{"formula": "single Sn adatom at a densely packed step edge of Nb(110)", "xc": "transition-state theory on PBEsol", "remark": "the same calculation in r2SCAN+rVV10 missed its lab check on barriers; the prefactor is assumed, and may be tenfold off", "push-out rate per path for descending the step at 25 °C [s⁻¹]": 1700, "push-out rate per path for descending the step at 100 °C [s⁻¹]": 110000, "push-out rate per path for descending the step at 250 °C [s⁻¹]": 1.2e+07, "push-out rate per path for descending the step at 400 °C [s⁻¹]": 1.6e+08}
{"formula": "a single Ir adatom at a close-packed step of V(110)", "xc": "transition-state theory on RPBE with PBEsol's prefactor", "remark": "the same calculation in r2SCAN+rVV10 missed its lab check on barriers; the prefactor is assumed, and may be tenfold off", "push-out rate per path for descending the step at 25 °C [s⁻¹]": 280000, "push-out rate per path for descending the step at 100 °C [s⁻¹]": 6.1e+06, "push-out rate per path for descending the step at 250 °C [s⁻¹]": 2.1e+08, "push-out rate per path for descending the step at 400 °C [s⁻¹]": 1.5e+09}
{"formula": "single Co adatom at a type-A step edge (square microfacet) of Re(0001)", "xc": "transition-state theory on RPBE with r2SCAN+rVV10's prefactor", "remark": "the same calculation in r2SCAN+rVV10 missed its lab check on barriers; functionals disagree on its spin; the prefactor is assumed, and may be tenfold off", "push-out rate per path for descending the step at 25 °C [s⁻¹]": 0.20, "push-out rate per path for descending the step at 100 °C [s⁻¹]": 88, "push-out rate per path for descending the step at 250 °C [s⁻¹]": 93000, "push-out rate per path for descending the step at 400 °C [s⁻¹]": 4.4e+06}
{"formula": "lone Mn adatom on stepped Ir(111) at the B step (triangular microfacet)", "xc": "transition-state theory on PBEsol with r2SCAN+rVV10's prefactor", "remark": "the same calculation in r2SCAN+rVV10 missed its lab check on barriers; the prefactor is assumed, and may be tenfold off", "push-out rate per path for descending the step at 25 °C [s⁻¹]": 0.0010, "push-out rate per path for descending the step at 100 °C [s⁻¹]": 1.3, "push-out rate per path for descending the step at 250 °C [s⁻¹]": 4200, "push-out rate per path for descending the step at 400 °C [s⁻¹]": 370000}
{"formula": "single Hf adatom at a densely packed step edge of W(110)", "xc": "transition-state theory on RPBE with r2SCAN+rVV10's prefactor", "remark": "the same calculation in r2SCAN+rVV10 missed its lab check on barriers; the prefactor is assumed, and may be tenfold off", "push-out rate per path for descending the step at 25 °C [s⁻¹]": 1.2e-15, "push-out rate per path for descending the step at 100 °C [s⁻¹]": 3.2e-10, "push-out rate per path for descending the step at 250 °C [s⁻¹]": 0.00051, "push-out rate per path for descending the step at 400 °C [s⁻¹]": 1.4}
{"formula": "single Ag adatom at a type-A step edge (square microfacet) of Ti(0001)", "xc": "transition-state theory on RPBE with PBEsol's prefactor", "remark": "the same calculation in r2SCAN+rVV10 missed its lab check on barriers; the prefactor is assumed, and may be tenfold off", "push-out rate per path for descending the step at 25 °C [s⁻¹]": 4.4, "push-out rate per path for descending the step at 100 °C [s⁻¹]": 910, "push-out rate per path for descending the step at 250 °C [s⁻¹]": 400000, "push-out rate per path for descending the step at 400 °C [s⁻¹]": 1.2e+07}
{"formula": "single Pd adatom at a densely packed step edge of Ta(110)", "xc": "transition-state theory on RPBE with PBEsol's prefactor", "remark": "the same calculation in r2SCAN+rVV10 missed its lab check on barriers; the prefactor is assumed, and may be tenfold off", "push-out rate per path for descending the step at 25 °C [s⁻¹]": 4.2e-08, "push-out rate per path for descending the step at 100 °C [s⁻¹]": 0.00036, "push-out rate per path for descending the step at 250 °C [s⁻¹]": 11, "push-out rate per path for descending the step at 400 °C [s⁻¹]": 3300}
{"formula": "single Au adatom at a type-A step edge (square microfacet) of Zr(0001)", "xc": "transition-state theory on r2SCAN+rVV10 with PBEsol's prefactor", "remark": "this method missed its lab check on barriers; the slab's magnetism may be an artefact; the prefactor is assumed, and may be tenfold off", "push-out rate per path for descending the step at 25 °C [s⁻¹]": 440000, "push-out rate per path for descending the step at 100 °C [s⁻¹]": 9e+06, "push-out rate per path for descending the step at 250 °C [s⁻¹]": 2.7e+08, "push-out rate per path for descending the step at 400 °C [s⁻¹]": 1.8e+09}
{"formula": "a single Mo adatom at a B step (with a triangular microfacet) of Os(0001)", "xc": "transition-state theory on PBEsol with r2SCAN+rVV10's prefactor", "remark": "the same calculation in r2SCAN+rVV10 missed its lab check on barriers; the prefactor is assumed, and may be tenfold off", "push-out rate per path for descending the step at 25 °C [s⁻¹]": 8e-07, "push-out rate per path for descending the step at 100 °C [s⁻¹]": 0.0044, "push-out rate per path for descending the step at 250 °C [s⁻¹]": 80, "push-out rate per path for descending the step at 400 °C [s⁻¹]": 18000}
{"formula": "a single Ni adatom at an A step (with a square microfacet) of Au(111)", "xc": "transition-state theory on PBEsol with r2SCAN+rVV10's prefactor", "remark": "the same calculation in r2SCAN+rVV10 missed its lab check on barriers; the prefactor is assumed, and may be tenfold off; only a scale, as the barrier is under 3 kT", "push-out rate per path for descending the step at 400 °C [s⁻¹]": 1.7e+11}
{"formula": "single Sb adatom at a type-A step edge (square microfacet) of Zn(0001)", "xc": "transition-state theory on r2SCAN+rVV10", "remark": "this method missed its lab check on barriers", "push-out rate per path for descending the step at 25 °C [s⁻¹]": 7.2e+10}
{"formula": "lone Fe adatom on stepped Ag(111) at the B step (triangular microfacet)", "xc": "transition-state theory on RPBE with r2SCAN+rVV10's prefactor", "remark": "the same calculation in r2SCAN+rVV10 missed its lab check on barriers; the prefactor is assumed, and may be tenfold off; only a scale, as the barrier is under 3 kT", "push-out rate per path for descending the step at 25 °C [s⁻¹]": 1.3e+11, "push-out rate per path for descending the step at 100 °C [s⁻¹]": 2.2e+11, "push-out rate per path for descending the step at 250 °C [s⁻¹]": 4.3e+11, "push-out rate per path for descending the step at 400 °C [s⁻¹]": 6.1e+11}
{"formula": "lone Hf adatom on stepped Cu(111) at the B step (triangular microfacet)", "xc": "transition-state theory on PBEsol with r2SCAN+rVV10's prefactor", "remark": "the same calculation in r2SCAN+rVV10 missed its lab check on barriers; the adatom is metastable, as it's lower once it enters or rearranges the surface; the prefactor is assumed, and may be tenfold off; only a scale, as the barrier is under 3 kT", "push-out rate per path for descending the step at 25 °C [s⁻¹]": 2e+11, "push-out rate per path for descending the step at 100 °C [s⁻¹]": 3.1e+11, "push-out rate per path for descending the step at 250 °C [s⁻¹]": 5e+11, "push-out rate per path for descending the step at 400 °C [s⁻¹]": 6.4e+11}
{"formula": "Ru monomer at an A step (square microfacet) on Ru(0001), with Sb at every third edge site", "xc": "transition-state theory on r2SCAN+rVV10 with PBEsol's prefactor", "remark": "this method missed its lab check on barriers; the adatom is metastable, as it's lower once it enters or rearranges the surface; the program warned about an electronic state; functionals disagree on its spin; the slab's magnetism may be an artefact; the added element's arrangement is assumed; the prefactor is assumed, and may be tenfold off", "push-out rate per path for descending the step at 25 °C [s⁻¹]": 140000, "push-out rate per path for descending the step at 100 °C [s⁻¹]": 4.2e+06, "push-out rate per path for descending the step at 250 °C [s⁻¹]": 2e+08, "push-out rate per path for descending the step at 400 °C [s⁻¹]": 1.8e+09}
{"formula": "single Ni adatom at a densely packed step edge of Rh(100)", "xc": "transition-state theory on RPBE with PBEsol's prefactor", "remark": "the same calculation in r2SCAN+rVV10 missed its lab check on barriers; the prefactor is assumed, and may be tenfold off", "push-out rate per path for descending the step at 25 °C [s⁻¹]": 1.8e-05, "push-out rate per path for descending the step at 100 °C [s⁻¹]": 0.054, "push-out rate per path for descending the step at 250 °C [s⁻¹]": 490, "push-out rate per path for descending the step at 400 °C [s⁻¹]": 76000}
{"formula": "single Co adatom at a type-A step edge (square microfacet) of Pt(111)", "xc": "transition-state theory on RPBE with PBEsol's prefactor", "remark": "the same calculation in r2SCAN+rVV10 missed its lab check on barriers; the prefactor is assumed, and may be tenfold off", "push-out rate per path for descending the step at 25 °C [s⁻¹]": 2.8e+07, "push-out rate per path for descending the step at 100 °C [s⁻¹]": 2.9e+08, "push-out rate per path for descending the step at 250 °C [s⁻¹]": 4.2e+09, "push-out rate per path for descending the step at 400 °C [s⁻¹]": 1.8e+10}
{"formula": "lone Co adatom on stepped Ni(111) at the B step (triangular microfacet)", "xc": "transition-state theory on RPBE", "remark": "the same calculation in r2SCAN+rVV10 missed its lab check on barriers; the adatom is metastable, as it's lower once it enters or rearranges the surface; the prefactor is assumed, and may be tenfold off; only a scale, as the barrier is under 3 kT", "push-out rate per path for descending the step at 400 °C [s⁻¹]": 1.3e+11}